First-principles data

Compound & Space group & System & Functional & Remark & Result \\
\hline
W$_{2}$RuPt & No. 123 & - & r2SCAN meta-GGA & - & lowest Γ-point phonon frequency excluding acoustic modes (imaginary reported as negative) 113.4 cm⁻¹; basal-plane resistivity due to electron-phonon scattering at room temperature 11.67 μΩ cm; phonon-limited electrical resistivity ρ$_{c}$ at room temperature 12.38 μΩ cm; total EPC strength λ 0.437; average distance an electron travels between collisions at room temperature 9.225 nm \\
Na$_{2}$ZrBr$_{6}$ & No. 225 & - & DFT (PBEsol) & - & lowest Γ-point phonon frequency excluding acoustic modes (imaginary reported as negative) -72.99 cm⁻¹; average high-frequency dielectric constant 3.901; polarization-averaged long-wavelength refractive index 1.975; birefringence (n$_{e}$ − n$_{o}$) 0.000 \\
TiGeO4 & Cmmm & -1.5% uniaxial strain along [001] & DFT (PBEsol) & - & lowest Γ-point phonon frequency excluding acoustic modes (imaginary reported as negative) 127.6 cm⁻¹; isotropic average of the lattice thermal conductivity tensor at room temperature 21.45 W m-1 K-1; isotopically pure lattice thermal conductivity κ$_{pure}$ at room temperature, averaged over x, y and z 21.86 W m-1 K-1 \\
CsKAsF$_{6}$ & No. 156 & - & DFT (PBEsol) & - & lowest Γ-point phonon frequency excluding acoustic modes (imaginary reported as negative) 44.77 cm⁻¹ \\
AlB2-type YSi$_{2}$ & - & -0.8% uniaxial strain along [0001] & PET-MAD-S 1.6 (machine-learned potential) & - & lowest Γ-point phonon frequency excluding acoustic modes (imaginary reported as negative) 178.6 cm⁻¹ \\
ordered Sc$_{0.875}$In$_{0.125}$N & No. 65 & - & DFT (PBEsol) & - & lowest Γ-point phonon frequency excluding acoustic modes (imaginary reported as negative) 149.2 cm⁻¹; isotropic average of the lattice thermal conductivity tensor at room temperature 15.83 W m-1 K-1; isotopically pure lattice thermal conductivity κ$_{pure}$ at room temperature, averaged over x, y and z 15.85 W m-1 K-1 \\
Ni$_{4}$GaAlSn$_{2}$ & No. 47 & - & MACE-MPA-0 (machine-learned potential) & - & lowest Γ-point phonon frequency excluding acoustic modes (imaginary reported as negative) -30.68 cm⁻¹ \\
Sc$_{2}$ZnAl & No. 123 & - & SG4 & - & lowest Γ-point phonon frequency excluding acoustic modes (imaginary reported as negative) 154.0 cm⁻¹ \\
MgCu$_{2}$SiS$_{4}$ & No. 121 & +0.75% biaxial strain in the (001) plane & DFT (PBEsol) & - & lowest Γ-point phonon frequency excluding acoustic modes (imaginary reported as negative) 83.00 cm⁻¹; average high-frequency dielectric constant 6.948; polarization-averaged long-wavelength refractive index 2.636; birefringence (n$_{e}$ − n$_{o}$) 0.070 \\
Ba$_{2}$As & No. 139 & -1.5% biaxial strain in the (100) plane & HSE03 & - & lowest Γ-point phonon frequency excluding acoustic modes (imaginary reported as negative) -32.07 cm⁻¹ \\
W3B2 & P4/mbm & - & DFT (PBEsol) & - & lowest Γ-point phonon frequency excluding acoustic modes (imaginary reported as negative) 106.1 cm⁻¹; basal-plane resistivity due to electron-phonon scattering at room temperature 18.09 μΩ cm; phonon-limited electrical resistivity ρ$_{c}$ at room temperature 28.50 μΩ cm; total EPC strength λ 0.662; average distance an electron travels between collisions at room temperature 5.053 nm \\
SrMgAl4 & P6/mmm & -1% uniaxial strain along [11-20] & DFT (PBEsol) & doubtful: the k-mesh, or the interpolation on it, may be too coarse & lowest Γ-point phonon frequency excluding acoustic modes (imaginary reported as negative) 101.1 cm⁻¹ \\
MgSnSiO$_{5}$ & No. 9 & - & r2SCAN meta-GGA & - & lowest Γ-point phonon frequency excluding acoustic modes (imaginary reported as negative) 100.3 cm⁻¹; average high-frequency dielectric constant 3.058; polarization-averaged long-wavelength refractive index 1.749 \\
ordered W$_{0.5}$Mo$_{0.5}$Pt$_{2}$ & No. 123 & +0.8% uniaxial strain along [001] & SevenNet-l3i5 (machine-learned potential) & - & lowest Γ-point phonon frequency excluding acoustic modes (imaginary reported as negative) 40.82 cm⁻¹ \\
SnSb$_{2}$Te$_{4}$ & No. 166 & -1.2% biaxial strain in the (0001) plane & r2SCAN+rVV10 & - & lowest Γ-point phonon frequency excluding acoustic modes (imaginary reported as negative) 33.71 cm⁻¹ \\
zinc blende GaSb & No. 216 & +2.4% shear strain between [001] and [110] & N12 & - & lowest Γ-point phonon frequency excluding acoustic modes (imaginary reported as negative) 215.7 cm⁻¹ \\
1T-HfS$_{2}$ & No. 164 & at 4 GPa & rev-vdW-DF2 & - & lowest Γ-point phonon frequency excluding acoustic modes (imaginary reported as negative) 160.6 cm⁻¹; isotropic average of the lattice thermal conductivity tensor at room temperature 15.41 W m-1 K-1; lattice thermal conductivity perpendicular to the c axis at room temperature 19.66 W m-1 K-1; κ$_{L}$,c(300 K) 6.898 W m-1 K-1; isotopically pure lattice thermal conductivity κ$_{pure}$ at room temperature, averaged over x, y and z 15.59 W m-1 K-1 \\
Ba$_{6}$Se$_{3}$TeS$_{2}$ & No. 12 & - & r2SCAN meta-GGA & - & lowest Γ-point phonon frequency excluding acoustic modes (imaginary reported as negative) 49.53 cm⁻¹ \\
NaLiIn2Te4 & I-4 & - & r2SCAN meta-GGA & - & lowest Γ-point phonon frequency excluding acoustic modes (imaginary reported as negative) 37.95 cm⁻¹; average high-frequency dielectric constant 5.969; polarization-averaged long-wavelength refractive index 2.443 \\
Zr2SnS5Se & P3m1 & at 1 GPa & PET-OMAD-S+D3(BJ) (machine-learned potential) & - & lowest Γ-point phonon frequency excluding acoustic modes (imaginary reported as negative) 36.09 cm⁻¹ \\
ordered In$_{0.4}$Al$_{0.6}$Sb & No. 44 & - & DFT (PBEsol) & - & lowest Γ-point phonon frequency excluding acoustic modes (imaginary reported as negative) 37.97 cm⁻¹ \\
Sr$_{3}$SSe$_{2}$ & No. 164 & at 0.5 GPa & DFT (PBEsol) & - & lowest Γ-point phonon frequency excluding acoustic modes (imaginary reported as negative) 81.81 cm⁻¹; average high-frequency dielectric constant 5.250; polarization-averaged long-wavelength refractive index 2.291; birefringence (n$_{e}$ − n$_{o}$) -0.004 \\
In3Al2P3As2 & R3m & at 6 GPa & PET-MAD-S 1.6 (machine-learned potential) & - & lowest Γ-point phonon frequency excluding acoustic modes (imaginary reported as negative) 32.63 cm⁻¹ \\
In$_{2}$AsBi & No. 122 & - & DFT (PBEsol) & - & lowest Γ-point phonon frequency excluding acoustic modes (imaginary reported as negative) 28.72 cm⁻¹ \\
Si$_{2}$Se & No. 63 & at 2 GPa & r2SCAN+rVV10 & - & lowest Γ-point phonon frequency excluding acoustic modes (imaginary reported as negative) 57.50 cm⁻¹ \\
SrCu$_{2}$Sn & No. 166 & - & MACE-MPA-0 (machine-learned potential) & - & lowest Γ-point phonon frequency excluding acoustic modes (imaginary reported as negative) 50.65 cm⁻¹ \\
A15 V$_{3}$Ir & No. 223 & +3.6% biaxial strain in the (111) plane & DFT (PBEsol) & - & lowest Γ-point phonon frequency excluding acoustic modes (imaginary reported as negative) 124.6 cm⁻¹ \\
B$_{3}$GaN$_{4}$ & No. 156 & - & DFT (PBEsol) & - & lowest Γ-point phonon frequency excluding acoustic modes (imaginary reported as negative) 171.7 cm⁻¹ \\
Ni$_{2}$Ga$_{2}$Sn & No. 164 & -3% biaxial strain in the (0001) plane & HSE03 & - & lowest Γ-point phonon frequency excluding acoustic modes (imaginary reported as negative) 123.3 cm⁻¹ \\
PbO$_{2}$ & No. 141 & +3% biaxial strain in the (100) plane & PET-MAD-S 1.6 (machine-learned potential) & - & lowest Γ-point phonon frequency excluding acoustic modes (imaginary reported as negative) 84.08 cm⁻¹ \\
LiBiW$_{2}$O$_{8}$ & No. 82 & - & DFT (PBEsol) & - & lowest Γ-point phonon frequency excluding acoustic modes (imaginary reported as negative) -94.35 cm⁻¹; average high-frequency dielectric constant 5.070; polarization-averaged long-wavelength refractive index 2.252; birefringence (n$_{e}$ − n$_{o}$) -0.065 \\
Mo3Co3Al2 & R32 & at 8 GPa & r2SCAN meta-GGA & - & lowest Γ-point phonon frequency excluding acoustic modes (imaginary reported as negative) 84.86 cm⁻¹ \\